Computed values

When Al guest atoms at the symmetric (10-12)[1-210] tilt boundary of hcp Ru (1.46 at/nm² of solute) is calculated with DFT-r2SCAN (remark: this method missed its lab check), the segregation energy from its most stable site in bulk Ru (negative if bound) (most stable site) is -0.59 eV.